Computed values

PtTiF7 [C2/c]
functional: HSE06+D3
ΔH_f: -2.44 eV/atom

orthorhombic SrMnO₂ [Pca2₁, orthorhombic]
functional: DFT-r2SCAN
ΔH_f: -2.41 eV/atom

Nb10C7 [C2/m]
functional: DFT-r2SCAN
ΔH_f: -0.61 eV/atom

MnIrB [Amm2]
functional: DFT-r2SCAN
ΔH_f: -0.41 eV/atom

tetragonal LuVBi₂ [I4mm, tetragonal], non-spin-polarized
functional: r²SCAN+rVV10
ΔH_f: -0.41 eV/atom

KHf10Ta20Te10 [I4/m]
functional: DFT-r2SCAN
ΔH_f: -0.36 eV/atom

Ce2CrN3 [Immm]
functional: DFT-r2SCAN
ΔH_f: -1.48 eV/atom

trigonal Re₂TcO₆ [P3̄1m, trigonal]
functional: r²SCAN+U
ΔH_f: -1.66 eV/atom

monoclinic Ga₅RuO₄ [C2/m, monoclinic]
functional: DFT-r2SCAN
ΔH_f: -1.45 eV/atom

tetragonal BaBiSbSe₂ [P4/nmm, tetragonal]
functional: DFT-r2SCAN
ΔH_f: -0.94 eV/atom

trigonal Mg₃Si₄(BF₄)₆F₁₆ [P3̄, trigonal]
functional: DFT-r2SCAN
ΔH_f: -3.32 eV/atom

orthorhombic PmP₂O₆Br [Pbcm, orthorhombic]
functional: r²SCAN+rVV10
ΔH_f: -2.62 eV/atom

cubic BaCa₃TiAs₄ [P4̄3n, cubic]
functional: DFT-r2SCAN
ΔH_f: -1.31 eV/atom

Ga5Ge2 [R3m]
functional: DFT-r2SCAN
ΔH_f: 0.00 eV/atom

hexagonal CoFeSc₂GaO₇ [P6₃mc, hexagonal]
functional: r²SCAN+U
ΔH_f: -2.64 eV/atom

CoTcO3 [R-3]
functional: DFT-r2SCAN
ΔH_f: -1.45 eV/atom

triclinic Au₂SbO₃ [P1̄, triclinic]
functional: r²SCAN+rVV10
ΔH_f: -0.84 eV/atom

tetragonal V₅Mn₂Zn₃ [P4/mmm, tetragonal], non-spin-polarized
functional: DFT-r2SCAN
ΔH_f: -0.07 eV/atom

Zn3Sc2N4 [P-3m1]
functional: DFT-r2SCAN
ΔH_f: -0.86 eV/atom

monoclinic CaIr₅Si₃ [P2₁/m, monoclinic]
functional: DFT-r2SCAN
ΔH_f: -0.78 eV/atom

Al4As2Se3 [Cc]
functional: DFT-r2SCAN
ΔH_f: -0.83 eV/atom

rhombohedral MgZn₂Be₂Te₅ [R3m, rhombohedral]
functional: r²SCAN+rVV10
ΔH_f: -0.55 eV/atom

monoclinic FeTiAsSe₂ [Pm, monoclinic]
functional: r²SCAN+rVV10
ΔH_f: -0.75 eV/atom

Ba2AgTaO5 [Cmcm]
functional: DFT-r2SCAN
ΔH_f: -2.69 eV/atom